Simulation summary

* CCu (Cmce): r2SCAN+rVV10 theoretical density 4.77 g/cc, signed distance to the hull of all other phases (positive above) 822 meV/atom, atomisation energy per atom 5.10 eV per atom, electronic DOS g(E_F) 0.02 per eV per atom; vs observed: CCu (face-centered tetragonal, CaC2-like): density 4.62 g/cm³ (pycnometry)
* Ga3InSe6 (Pc): r2SCAN+rVV10 computed band gap 1.40 eV
* Mg2N4SiZn2 (Pbca): r2SCAN theoretical density 4.23 g/cc, signed distance to the hull of all other phases (positive above) 62 meV/atom, atomisation energy per atom 4.10 eV per atom
* TaPd2Ge3 (Pnma): r2SCAN E_f -0.29 eV per atom
* GaO2Si (P21/c): r2SCAN E_f -1.99 eV per atom
* Co8Hf2Sn3Ti3 (Pm-3m): r2SCAN theoretical density 9.57 g/cc, signed distance to the hull of all other phases (positive above) 30 meV/atom, atomisation energy per atom 5.01 eV per atom, electronic DOS g(E_F) 0.25 per eV per atom
* LaO2Zr (Fd-3m): r2SCAN electronic DOS g(E_F) 0.546 per eV per atom
* TeZn (Pnma): r2SCAN theoretical density 5.43 g/cc, atomisation energy per atom 2.32 eV per atom; vs observed: TeZn (F-43m): cohesive energy 2.4 eV per atom; TeZn (sphalerite type, F-43m): density 5.641 g/cm³ (298 K, X-ray diffraction)
* HgBe3O4 (I-4m2): r2SCAN+rVV10 E_f -2.21 eV per atom
* Ge3Si (R-3): r2SCAN E_f 0.18 eV per atom
* LiN4Sc2V (P-1), spin-unpolarized: r2SCAN computed lowest direct bandgap 1.32 eV
* Ba2F7In (Pna21): r2SCAN net spin moment 0.00 Bohr magnetons per atom
* BaO (F-43m): r2SCAN, Reuss's bound at 300 K Reuss bulk modulus K_R at 300 K (r2SCAN) 51.7 GPa; vs observed: BaO (Fm-3m): bulk modulus 74.06 GPa (298 K, isothermal)
* NiAl2O4 (P4122): PBEsol E_f -2.38 eV per atom; vs observed: NiAl2O4 (cubic, Fd-3m): formation enthalpy -1920.5 kJ/mol (298 K)
* Al2MgSe3Te (R3m): r2SCAN+rVV10 shear modulus G 20 GPa, tensile modulus 49 GPa
* S4Sc2Zn (P4/mmm): r2SCAN theoretical density 3.47 g/cc, signed distance to the hull of all other phases (positive above) 305 meV/atom, atomisation energy per atom 4.59 eV per atom
* Ba2Ru2Sb4Zn (P2/m): r2SCAN V/N 27.0 Å³ per atom
* (110) C2Hf2NTa surface (P4/nmm): r2SCAN work function 2.88 eV
* Fe3GeH (Pm-3m), (211) surface: r2SCAN γ_surf 1.46 J/m^2
* Cd3MnFe7GaS16 (C2): r2SCAN V/N 22.3 Å³ per atom
* GaIn2Mg (Pmm2): r2SCAN net spin moment 0.00 Bohr magnetons per atom
* BaS3Ti (Cmc21): r2SCANh computed band gap 0.77 eV; vs observed: BaS3Ti (hexagonal, P63cm): band gap 0.3 eV (approximate value)
* Ag2CuHf (P4): r2SCAN E_f 0.05 eV per atom
* Co2HfO6Zn (Pna21), spin-unpolarized: r2SCAN+U theoretical density 7.47 g/cc
* CMnNa (P4/nmm): r2SCAN B_0 75 GPa
* AlCoNa2O4 (Pc): r2SCAN computed band gap 0.75 eV
* Mg3P2Se2Sn (Pmmm): r2SCAN+rVV10 theoretical density 3.21 g/cc, signed distance to the hull of all other phases (positive above) 68 meV/atom, atomisation energy per atom 3.55 eV per atom
* Cr3Tb3Te4 (R-3m): r2SCAN (remark: 4f moments left out; the magnetic order is undecided) largest atom-resolved magnetic moment 3.60 μ_B, μ_0M 0.00 T, absolute spin polarisation at the Fermi level 0.00 %
* Al2S5Te (C2/m): r2SCAN+rVV10 V/N 21.5 Å³ per atom
* Ag5Bi3Sr (Cmcm): r2SCAN V/N 25.6 Å³ per atom
* Bi8FeRh3 (Cm): r2SCAN+rVV10 net spin moment 0.00 Bohr magnetons per atom
* SiVZr2 (C2/m): r2SCAN E_f -0.58 eV per atom